We ran r2SCAN+rVV10 shifted to the HSE06 gap on monoclinic Sr₂HgO₂I₂ [C2/m] and found that its threshold energy for direct absorption of 1 per micrometer is 4.38 eV, its computed excess of the optical onset over the energy gap is 0.54 eV, its threshold energy for direct absorption of 10 per micrometer is 4.86 eV, its absorption coefficient at 589 nm from direct transitions is 0.00 per μm and its ideal solar conversion efficiency of a 0.5 micron thick PV cell without phonon-assisted absorption is 0.0 %.

We ran r2SCAN on Ti5Ge3 [I4/mcm] and found that its 11 component of the elastic stiffness tensor in Voigt notation is 280 GPa, its 12 component of the elastic stiffness tensor in Voigt notation is 60.4 GPa, its 13 component of the elastic stiffness tensor in Voigt notation is 87.2 GPa, its 33 component of the elastic stiffness tensor in Voigt notation is 183 GPa, its 44 component of the elastic stiffness tensor in Voigt notation is 84.1 GPa and its 66 component of the elastic stiffness tensor in Voigt notation is 87.5 GPa.

When RbLiTl2Te2 [Pmc21] is calculated with r2SCAN+rVV10, the band center ε_5s − E_VBM of occupied Te states is -9.91 eV, the Te 5p orbital occupancy per atom is 4.8 and the band center ε_5p − E_VBM of occupied Te states is -1.25 eV.

We ran r2SCAN on rhombohedral Y₃Mg₂VS₈ [R3̄m] and found that its energy above the convex hull is 58 meV/atom, its cohesive energy per atom is 5.08 eV per atom and its calculated density is 3.17 g/cm³.

We ran r2SCAN on monoclinic Ca₂PtAg [P2₁/m] and found that its 46 component of the elastic stiffness tensor in Voigt notation is -1.7 GPa.

When rhombohedral Y₂NS [R3m] is calculated with r2SCAN, the reflectivity at 450 nm is 18 %, the reflectivity at 550 nm is 31 %, the reflectivity at 633 nm is 30 % and the reflectivity at 650 nm is 30 %.

We ran r2SCAN+rVV10 on C14H16CuF6N8O6S2 [P-1] and found that its energy separation to the next valence band of the same spin is 0.35 eV and its energy distance to the opposite-spin VBM is 0.30 eV.

When triclinic Rb2Cr2O7 [P-1] is calculated with r2SCAN shifted to the HSE06 gap, the threshold energy for direct absorption of 1 per micrometer is 4.28 eV, the computed excess of the optical onset over the energy gap is 0.01 eV, the threshold energy for direct absorption of 10 per micrometer is 4.40 eV, the absorption coefficient at 589 nm from direct transitions is 0.00 per μm and the ideal solar conversion efficiency of a 0.5 micron thick PV cell without phonon-assisted absorption is 0.0 %.